formula; system; method; remark; log10 of the thermal desorption rate constant k_des in s⁻¹ at 200 °C; log10 of the thermal desorption rate constant k_des in s⁻¹ at 300 °C; log10 of the thermal desorption rate constant k_des in s⁻¹ at 400 °C
CH3I adsorbate on PtSi(011) with Si termination, indexed with axes b < a < c; -; detailed balance with unit sticking on rev-vdW-DF2; this method missed its lab check on binding energies; 9.7; 10.5; 11.0
NO on the Si-terminated (10-12) surface of TaSi2; -; detailed balance with unit sticking on r2SCAN+rVV10//rev-vdW-DF2; "the same calculation in rev-vdW-DF2 missed its lab check on binding energies; the surface itself rearranges"; -13.3; -8.1; -4.4
CuF/Cu(111) adsorption system; -; detailed balance with unit sticking on r2SCAN+rVV10//rev-vdW-DF2; the same calculation in rev-vdW-DF2 missed its lab check on binding energies; -14.7; -9.5; -5.8
CH3CH2CH2CH3 adsorbed on Si-terminated Mo3Si(110); -; detailed balance with unit sticking on optB88-vdW//rev-vdW-DF2; the same calculation in rev-vdW-DF2 missed its lab check on binding energies; 10.9; 11.7; 12.2
BCl3 adsorbed on Rh(111); -; detailed balance with unit sticking on rev-vdW-DF2; this method missed its lab check on binding energies; 1.9; 4.4; 6.1
AlF3 adsorbed on the Al-terminated (110) surface of γ-TiAl; -; detailed balance with unit sticking on optB88-vdW//rev-vdW-DF2; the same calculation in rev-vdW-DF2 missed its lab check on binding energies; -6.1; -2.2; 0.5
C2H6(ads) on hex. MoSi2(10-11) (Si-term.); -; detailed balance with unit sticking on rev-vdW-DF2; this method missed its lab check on binding energies; 11.6; 11.9; 12.1
CH3CH(CH3)CH(CH3)CH3/Ru(10-11) adsorption system; -; detailed balance with unit sticking on r2SCAN+rVV10//rev-vdW-DF2; the same calculation in rev-vdW-DF2 missed its lab check on binding energies; 5.9; 7.6; 8.8
surface-bound SiCl3OCH(CH3)2 on silicon-terminated C54-TiSi2(111); -; detailed balance with unit sticking on r2SCAN+rVV10//rev-vdW-DF2; the same calculation in rev-vdW-DF2 missed its lab check on binding energies; 11.8; 12.7; 13.3
SiCl2F2 adsorbed on Si-terminated CoSi2(111); -; detailed balance with unit sticking on optB88-vdW//rev-vdW-DF2; the same calculation in rev-vdW-DF2 missed its lab check on binding energies; 12.2; 12.8; 13.2
adsorbed cyclo-CH2CH2CH2CH2CH2 on the Si-terminated (210) surface of TiSi (indexed with b < c < a); -; detailed balance with unit sticking on optB88-vdW//rev-vdW-DF2; the same calculation in rev-vdW-DF2 missed its lab check on binding energies; 9.6; 10.7; 11.4
Zn(C2H5)2/Ni(111) adsorption system; -; detailed balance with unit sticking on optB88-vdW//rev-vdW-DF2; "the same calculation in rev-vdW-DF2 missed its lab check on binding energies; some starts fell apart, so it may be short-lived"; 4.1; 6.3; 7.8
C2H2/θ-CuAl2(001) (Al-terminated); -; detailed balance with unit sticking on r2SCAN+rVV10//rev-vdW-DF2; the same calculation in rev-vdW-DF2 missed its lab check on binding energies; -9.0; -4.6; -1.4
SiH3CH3/W(110) adsorption system; -; detailed balance with unit sticking on optB88-vdW//rev-vdW-DF2; the same calculation in rev-vdW-DF2 missed its lab check on binding energies; -11.2; -6.4; -3.0
W(CH3)6 adsorbed on Si-terminated tetragonal WSi2(112); -; detailed balance with unit sticking on rev-vdW-DF2; this method missed its lab check on binding energies; 10.8; 11.8; 12.4
Ir(CH2CHCH2)(CO)3 adsorbed on Ir(111); -; detailed balance with unit sticking on RPBE//rev-vdW-DF2; "the same calculation in rev-vdW-DF2 missed its lab check on binding energies; a bond is so stretched that an adsorbate may be little more than its pieces; a ligand is bound by another atom than usual; some starts fell apart, so it may be short-lived"; 1.6; 4.8; 7.0
Si(CH3)3(N(CH3)2)(ads) on Mo(110); -; detailed balance with unit sticking on r2SCAN+rVV10//rev-vdW-DF2; the same calculation in rev-vdW-DF2 missed its lab check on binding energies; 4.7; 7.0; 8.7
Al(CH3CH(CH2)CH3)2F adsorbed on Al/Ni-terminated NiAl(110); -; detailed balance with unit sticking on r2SCAN+rVV10//rev-vdW-DF2; the same calculation in rev-vdW-DF2 missed its lab check on binding energies; -1.4; 2.1; 4.5
NH3 adsorbed on Si/Ti-terminated Ti5Si3(0001); -; detailed balance with unit sticking on r2SCAN+rVV10//rev-vdW-DF2; "the same calculation in rev-vdW-DF2 missed its lab check on binding energies; run without spin, with rev-vdW-DF2's change with spin added; the program warned about an electronic state"; 2.0; 4.3; 5.9
chd adsorbed on Mo/N-terminated β-Mo2N(001); chd: 1,3-cyclohexadiene; detailed balance with unit sticking on r2SCAN+rVV10//rev-vdW-DF2; the same calculation in rev-vdW-DF2 missed its lab check on binding energies; -13.6; -8.0; -4.1
C2H2 adsorbed on Si-terminated Mo5Si3(110); -; detailed balance with unit sticking on optB88-vdW//rev-vdW-DF2; the same calculation in rev-vdW-DF2 missed its lab check on binding energies; -10.1; -5.4; -2.0
Ni/Si-terminated NiSi(111) with adsorbed CH3CH(CH3)NCHCHNC(CH2)CH3; -; detailed balance with unit sticking on RPBE//rev-vdW-DF2; the same calculation in rev-vdW-DF2 missed its lab check on binding energies; -0.6; 3.2; 5.8
CH3F* on mixed Ru/Si-terminated RuSi(110) (CsCl structure); -; detailed balance with unit sticking on optB88-vdW//rev-vdW-DF2; the same calculation in rev-vdW-DF2 missed its lab check on binding energies; 12.0; 12.3; 12.4
Al(C2H5)3 adsorbed on Al/Rh-terminated RhAl(110); -; detailed balance with unit sticking on rev-vdW-DF2; this method missed its lab check on binding energies; 1.0; 4.1; 6.3
atomic F adsorbed on Si-terminated ZrSi2(021) (axes c < a < b); -; detailed balance with unit sticking on rev-vdW-DF2; this method missed its lab check on binding energies; -42.0; -32.1; -25.2
chd adsorbed on Co(0001); chd: 1,3-cyclohexadiene; detailed balance with unit sticking on rev-vdW-DF2; this method missed its lab check on binding energies; -1.0; 2.3; 4.5
Al(CH2CHCH2)(N(CH3)2)2(ad) on the (110) face of CoAl ending in a mixed Al–Co layer; -; detailed balance with unit sticking on RPBE//rev-vdW-DF2; "the same calculation in rev-vdW-DF2 missed its lab check on binding energies; the program warned about an electronic state"; 10.2; 12.3; 13.8
I2 on the Al-terminated (110) surface of Al3Ta; -; detailed balance with unit sticking on optB88-vdW//rev-vdW-DF2; "the same calculation in rev-vdW-DF2 missed its lab check on binding energies; some starts fell apart, so it may be short-lived"; 0.0; 2.6; 4.5
Al(acac)Cl2 adsorbed on Al/Sc-terminated Al3Sc(111); acac: acetylacetonate; detailed balance with unit sticking on rev-vdW-DF2; this method missed its lab check on binding energies; -0.7; 2.8; 5.1
SiCl3I adsorbed on Si-terminated NiSi2(111); -; detailed balance with unit sticking on rev-vdW-DF2; this method missed its lab check on binding energies; 12.1; 12.8; 13.3
CH3CCH adsorbed on N/Ti-terminated TiN(100); -; detailed balance with unit sticking on r2SCAN+rVV10//rev-vdW-DF2; the same calculation in rev-vdW-DF2 missed its lab check on binding energies; 9.7; 11.0; 11.9
NbF3 adsorbed on Si-terminated NbSi2(10-12); -; detailed balance with unit sticking on RPBE//rev-vdW-DF2; "the same calculation in rev-vdW-DF2 missed its lab check on binding energies; the surface itself rearranges; some starts fell apart, so it may be short-lived"; -5.8; -1.5; 1.4